Simulation summary

crystal	space group	case	theory	remark	largest local magnetic moment (spin contribution) [μB]
NpSO5	-	atomically thin sheet	PBEsol+U+D3(BJ)	-	0.776
Ru-Ir-Co compound Ru2Ir9Co	P4/mmm	-0.5% biaxial strain in the (100) plane	r2SCAN	doubtful	1.890
Fe-Pt compound Fe2Pt	C2/m	-	LDA	-	2.596
calcium ruthenium bismuth oxide Ca2RuBiO6	C2/m	-	r2SCAN	-	2.070